Computed values

With DFT (r2SCAN), we obtain for Ti4ZnSnC2 (space group P-6m2) a width of the hyperbolic frequency range of 0.02 eV and an average interband dielectric loss factor ε″ over the 800–2500 nm band of 37.

Calculations on Am2O2(CO3) (space group Cmcm) with DFT (r2SCAN) yield an energy separation between the spin-up and spin-down valence band maxima of 2.43 eV and a fully spin-polarised energy range at the bottom of the conduction band of 1.98 eV.

Calculations on YZrAs2 (space group R-3m) with DFT (r2SCAN) yield a N(EF) of 0.44 per eV per atom.

With r²SCAN+rVV10, we obtain for KLiPuSe3 (space group Cmcm) a hole effective mass along the c axis of 1.0 m_e and an effective mass of holes in the a direction of 1.2 m_e.

With r²SCAN+rVV10 shifted to the HSE06 gap, we obtain for InPS4 (space group P-42c) a long-wavelength refractive index of 2.20, an optical dielectric constant of 4.83, a real refractive index (589 nm) of 2.28, a long-wavelength birefringence of 0.122, a birefringence Δn at 589 nm of 0.136 and an Abbe coefficient of 19. When InPS4 (I-4) is measured, the refractive index is 2.3784 (at 577 nm, in the basal plane).

With DFT (r2SCAN), we obtain for Pd8Zn2S (space group Immm) a ħω_p of 3.67 eV, an rms Fermi velocity ⟨v_F²⟩^(1/2) of 4.50 ×10⁵ m/s, a product of electrical resistivity ρ and carrier mean free path λ of 17.4 ×10⁻¹⁶ Ω m², a ħω_p,min of 3.51 eV, a maximum plasma frequency of 3.93 eV and a resistivity–mean free path product along the best axis of 16.2 ×10⁻¹⁶ Ω m².

With DFT (r2SCAN), we obtain for Sc2NiIr3Si4 (space group P-4m2) a small-sphere absorption in water over the 400–700 nm range of 19 μm²/μm³ and a small-sphere absorption in water over the 700–1350 nm range of 5.4 μm²/μm³.

Calculations on MgNbPd4 (space group C2/m) with DFT (r2SCAN) yield a bare Drude plasma energy of 4.86 eV, a minimum unscreened plasma energy over polarizations of 3.68 eV, a lowest bulk plasmon energy of 9.98 eV, a total solar absorptance of an opaque surface of 38 %, a VLT (10 nm film) of 19 % and a width of the hyperbolic frequency range of 0.00 eV.

With r²SCAN+rVV10, we obtain for CdSb2S4 (space group C2/m) a theoretical min. direct gap (incl. SOC) of 1.66 eV.

Calculations on CsIn2PuCl6 (space group P1) with r²SCAN+rVV10 yield a saturation magnetisation μ_0M_s of 0.18 T.

With DFT (r2SCAN), we obtain for CuMnNpS4 (space group Imma) a theoretical electronic band gap Eg with SOC included of 0.00 eV.

With r²SCAN+rVV10 shifted to the HSE06 gap, we obtain for BaInAlTe4 (space group P4/nbm) an ordinary index no at 589 nm (E ⊥ c) of 2.87 and a refractive index nc at 589 nm of 3.25.

Calculations on Tl2NdBiS4 (space group P2/m) with r²SCAN+rVV10 yield a conduction-band effective mass at 2° from [101] of 0.19 m_e, an electron effective mass along b of 0.21 m_e and a conduction-band effective mass at 7° from [10−1] of 0.81 m_e.

With DFT (r2SCAN), we obtain for Au6AlGe2 (space group C2/m) a volume per atom of 18.2 Å³ per atom.

With DFT (r2SCAN), we obtain for KC2N3 (space group P21/c) a theoretical direct gap Eg^dir of 4.25 eV.

Calculations on C14H14IN3O3S (space group P-1) with r²SCAN+rVV10 yield a N 2p orbital occupancy per atom of 3.3, a centre of gravity of the occupied N 2p states with respect to the top of the valence band of -4.69 eV, a S 3p orbital occupancy per atom of 1.5, a centre of gravity of the occupied S 3p states with respect to the top of the valence band of -7.67 eV, an I 5p orbital occupancy per atom of 4.6 and a centre of gravity of the occupied I 5p states with respect to the top of the valence band of -1.84 eV.

Calculations on YAg2SnSe4 (space group P2/m) with DFT (r2SCAN) yield a width of the hyperbolic frequency range of 0.07 eV and an average interband dielectric loss factor ε″ over the 800–2500 nm band of 2.1.

With DFT (r2SCAN), we obtain for Ta3Ru (space group P4/mmm) (remark: metallic, and in good metals electrons carry most of the heat) a κel at 300 K from the Wiedemann–Franz relation of 90 W m⁻¹ K⁻¹, a Pugh's ductility index (B/G) of 2.33, a longitudinal speed of sound of 4.88 km s⁻¹, a transverse elastic wave velocity vt of 2.55 km s⁻¹, a mean acoustic wave velocity of 2.85 km s⁻¹, a ΘD of 331 K and a minimum lattice thermal conductivity of 0.85 W m⁻¹ K⁻¹.

With r²SCAN+rVV10, we obtain for ordered Mg0.5Zn0.5Se (space group Pna21) an effective mass of holes in the a direction of 1.3 m_e, a hole effective mass along [010] of 1.4 m_e and a hole effective mass along the c axis of 1.5 m_e.

Calculations on LaIrGa (space group Pnma) with DFT (r2SCAN) yield a small-sphere absorption in water over the 400–700 nm range of 15 μm²/μm³ and a small-sphere absorption in water over the 700–1350 nm range of 5.0 μm²/μm³.

With r²SCAN+rVV10, we obtain for CsLiZnTe2 (space group I-4m2) a m* of holes parallel to the (001) plane of 0.62 m_e and a hole effective mass along the c axis of 4.3 m_e.

With DFT (r2SCAN), we obtain for Ba3Cu4Al4 (space group I-43m) (remark: elastically unstable) an elastic tensor component C11 of 85.8 GPa, an elastic tensor component C12 of 26.8 GPa and an elastic tensor component C44 of -16.1 GPa.

Calculations on Li4CoSnO6 (space group C2) with r²SCAN + spin-orbit coupling yield a magnetocrystalline anisotropy energy per unit volume of 0.080 MJ/m³ and a MAE of 0.054 meV per magnetic atom.

Calculations on Sn(OH)Br (space group C2/m) with r²SCAN+rVV10 shifted to the HSE06 gap yield a long-wavelength refractive index of 2.27, an optical dielectric constant of 5.15, a real refractive index (589 nm) of 2.41, a long-wavelength birefringence of 0.377, a birefringence Δn at 589 nm of 0.509 and an Abbe coefficient of 11.

Calculations on ScMgCuGa (space group F-43m) with DFT (r2SCAN) yield a mean atoms-in-molecules (AIM) charge on Sc of 1.43 e, a mean atoms-in-molecules (AIM) charge on Mg of 1.56 e, a mean atoms-in-molecules (AIM) charge on Cu of -1.32 e and a mean atoms-in-molecules (AIM) charge on Ga of -1.67 e.

Calculations on ScHf6Zr (space group Amm2) with DFT (r2SCAN) yield a mean atoms-in-molecules (AIM) charge on Sc of 1.24 e, a mean atoms-in-molecules (AIM) charge on Hf of -0.26 e and a mean atoms-in-molecules (AIM) charge on Zr of 0.31 e.

Calculations on HfSe (space group P-6m2) with DFT (r2SCAN) yield an incompressibility of 136 GPa.

With r²SCAN+rVV10, we obtain for RbCaYBr6 (space group P-31c) a volume per atom of 37.3 Å³ per atom.

Calculations on C3H2CuN7 (space group P21/c) with r²SCAN+rVV10 shifted to the HSE06 gap yield a direct-transition absorption onset at α = 1 × 10⁴ cm⁻¹ of 3.69 eV, a theoretical optical absorption onset relative to Eg of 0.05 eV, a direct-transition absorption onset at α = 10 × 10⁴ cm⁻¹ of 3.84 eV, an optical absorption coefficient for vertical transitions at a wavelength of 589 nm of 0.00 per μm and a theoretical maximum power conversion efficiency of a 0.5 μm thick solar cell from direct absorption of 0.6 %.

With DFT (r2SCAN), we obtain for CrZn4 (space group I4/m) a bare Drude plasma energy of 5.96 eV, a minimum unscreened plasma energy over polarizations of 5.86 eV, a lowest bulk plasmon energy of 13.53 eV, a plasmonic figure of merit −ε′/ε″ at 633 nm of 0.34, a total solar absorptance of an opaque surface of 32 % and a VLT (10 nm film) of 19 %.

With r²SCAN shifted to the HSE06 gap, we obtain for PbP7 (space group P21/c) a long-wavelength refractive index of 3.41, an optical dielectric constant of 11.6, a real refractive index (589 nm) of 4.27, a long-wavelength birefringence of 0.158, a birefringence Δn at 589 nm of 0.542 and a direct-transition absorption onset at α = 1 × 10⁴ cm⁻¹ of 1.81 eV.

Calculations on BaPtSn2 (space group Cmcm) with DFT (r2SCAN) yield a perceptual lightness L* of 72, an a* value of 0.00, a CIE b* of 1 and a C* of 1.